| Compound | System | Method | Remark | Result |
|---|---|---|---|---|
| anti-aligned bilayer SnS₂ under interlayer sliding (initial stacking AbC AcB, final stacking AbC BaC) | -4% in-plane biaxial strain, sites labeled bottom to top, uppercase for anions and lowercase for cations | rev-vdW-DF2 | not checked against measurements; sensitive to the choice of valence shells | interlayer BE 17.53 meV/Å^2; E_barrier for interlayer sliding 14.63 meV per unit cell; interlayer slip barrier per unit interface area 1.356 meV/Å^2; interlayer shear strength 337 MPa |
| bare Ru(0001) | surface Ru atom (bonded to 9 Ru, and to Cl and W of the adsorbate; 0.1 Å above the adsorbate-free surface's top heavy atom; one of 2 alike) beside intact adsorbed WCl5, coverage 0.99 per nm² | r2SCAN on r2SCAN+rVV10 geometries | at best metastable, as a reacted form is lower | Q_Bader of Ru (ground state) 0.04 e; net Bader charge of the core-ionized ruthenium atom, core-hole charge included -0.24 e |
| gas-phase ion-pair formation e⁻ + InMe2(NHtBu) → InMe2⁻ + NHtBu⁺ (rearranged) + e⁻ | - | B2GP-PLYP-D3(BJ)//ωB97X-D3(BJ) | not checked against measurements | 0 K thermochemical threshold energy 6.73 eV |
| bare Co(0001) | Al atom (in AlCl; bonded to Cl, and to 3 Co of the surface) of reacted AlCl3 (split into AlCl (on Co) and 2 × Cl (on Co)), coverage 1.19 per nm² | PBEsol ΔSCF on r2SCAN+rVV10 geometries | not checked against measurements; other products may be lower | XPS chemical shift of Al 2p3/2 vs. Al bonded to 3 Cl in AlCl₃(g) (adsorbate-free surface work function added) -4.28 eV |